Calculated properties

compound & space group & case & experiment & functional & result \\
\hline
Cr3SiP & Cmcm, No. 63 & - & - & SevenNet-0 (machine-learned potential) & K_0 200 GPa \\
InSbF6 & C2/m, No. 12 & - & - & r²SCAN & atomic volume 17.7 A^3/atom \\
Sc2Nb2Fe2SiGe3 & Cm, No. 8 & under biaxial strain of +0.75% in the (100) plane & - & r²SCAN & atomic volume 15.9 A^3/atom \\
Ru2IrCo3Ni2 & Pmmm, No. 47 & under biaxial strain of -1.5% in the (001) plane & - & OFR2 & DOS near E_F (about ±0.2 eV) 1.080 states/eV per atom; spin polarization around the Fermi energy -5.34 %; maximum site-projected spin moment 1.645 Bohr magnetons \\
eta-AuSn4 & Ccce, No. 68 & initial space group Aea2 & AuSn4 (η, Aea2): formation enthalpy -38.7 kJ/mol (273 K) & TM & formation energy per atom -0.16 eV per atom \\
Li8SnGeO8 & Amm2, No. 38 & strained +4.5% in shear between [010] and [001] & - & mBJ & calculated VBM–CBM gap 5.18 eV \\
Hf4CN3 & C2/c & - & - & r²SCAN & shortest N–neighbor distance in the first coordination shell 2.261 Å; maximum distance from N to its first-shell neighbors 2.301 Å \\
TiW2Al5 & P4/mmm & +1% uniaxial strain along [110] & - & LDA & DOS near E_F (about ±0.2 eV) 0.663 states/eV per atom \\